We ran HISS on the (010) surface of ordered In0.8Ga0.2P0.2As0.8 (Cm) (4.2 Å film) and found that its electron affinity is 3.39 eV.

When the (010) surface of Ag2HgSnS3Te (Cm) (12.3 Å film) is calculated with BEEF-vdW, the electron affinity is 5.25 eV.

We ran r2SCAN on the (010) surface of LuHOSe (P21/m) (5.8 Å film) and found that its electron affinity is 2.32 eV.

We ran HSE06 on the (100) surface of LaSeCl (Pnma) (7.5 Å film) and found that its electron affinity is 3.66 eV.

We ran PBEsol on the (11-20) surface of Na2LiCoH6 (P-3m1) (7.5 Å film) and found that its electron affinity is 2.94 eV.

We ran r2SCAN on the (11-20) surface of MgLaCuP2 (P3m1) (8.2 Å film) and found that its electron affinity is 2.75 eV.

When the (001) surface of NaSO4 (P-1) (11.5 Å film) is calculated with r2SCAN, the electron affinity is 3.06 eV.

We ran SG4 on a sheet of Ge2SeTe (remark: doubtful) and found that its electron affinity is 3.41 eV.

We ran r2SCAN on the (010) surface of ordered Sc0.6Ga0.2Al0.2N (Imm2) (6.6 Å film) and found that its electron affinity is 2.88 eV.

When P substituting for S (next to 1 Mn and 2 Ni) in a sheet of MnNiS4 (1 in 24) is calculated with r2SCAN (remark: doubtful), the electron affinity is 5.75 eV.

We ran HSE06 on the (100) surface of ordered Si0.5Sn0.5 (C2) (3.8 Å film, hydrogen-capped) and found that its electron affinity is 2.39 eV.

We ran LDA on a freestanding sheet of SnAu2F8 (P-1) (2 layers) and found that its electron affinity is 7.37 eV.

We ran r2SCAN+D3(BJ)-ATM on the (010) surface of Y2Zr2O7 (yttrium zirconate) (C2/m) (4.7 Å film) and found that its electron affinity is 1.52 eV.

We ran PBEsol on the (010) surface of Ba2CN2I2 (C2/m) (11.9 Å film) and found that its electron affinity is 1.71 eV.

We ran HSE06 on the (010) surface of SrTeO4 (strontium tellurate) (P2/c) (12.1 Å film) and found that its electron affinity is 2.70 eV.

We ran r2SCAN+D3(BJ) on a freestanding sheet of UB2O6 (uranyl metaborate) (C2/c) (2 layers) and found that its electron affinity is 5.43 eV.